First-principles data

We ran GGA-PBEsol on MgZn₂SeTe₂ [No. 156] and found that its elastic tensor component C13 is 30.95 GPa, its elastic tensor component C33 is 89.04 GPa, its elastic tensor component C44 is 15.73 GPa, its Poisson's ratio from the Hill-averaged bulk and shear moduli is 0.325, its isotropic aggregate VP is 3.870 km/s and its transverse sound velocity vt of the polycrystalline aggregate is 1.970 km/s.
We ran HSE12s on MgLaPtAu [R3m] and found that its calculated bandgap energy is 0.00 eV.
We ran PET-OMAD-S (machine-learned potential) on Zr₂Ti₂AsSb [No. 107] and found that its Hill-averaged shear modulus GH is 48.58 GPa, its Young's modulus E in the Hill approximation is 128.4 GPa, its elastic tensor component C11 is 154.2 GPa, its elastic tensor component C12 is 113.4 GPa, its elastic tensor component C13 is 85.35 GPa and its elastic tensor component C33 is 203.2 GPa.
We ran r²SCAN on Cd₃Al₃Sb₂AsSe₃ [No. 8] and found that its E_form is -0.59 eV per atom.
When AgInSe [No. 63] is calculated with DFT-LDA (remark: doubtful: it includes the strain energy of another functional's geometry), the E_form is -0.01 eV per atom.
When AlBP₂ [No. 156] (under uniaxial strain of +1% in the [11̄00] direction) is calculated with r²SCAN, the cell volume per atom is 16.1 Å^3/atom.
We ran PET-OMAD-S (machine-learned potential) on B₅N₃Sb₂ [No. 44] and found that its Hill-averaged shear modulus GH is 33.37 GPa, its Young's modulus E in the Hill approximation is 88.04 GPa, its Poisson's ratio from the Hill-averaged bulk and shear moduli is 0.319, its isotropic aggregate VP is 4.945 km/s, its transverse sound velocity vt of the polycrystalline aggregate is 2.548 km/s and its elastic Debye temperature θD is 382.3 K.
When Al₃Au₂Zn [No. 123] is calculated with BLYP, the E_form is -0.22 eV per atom.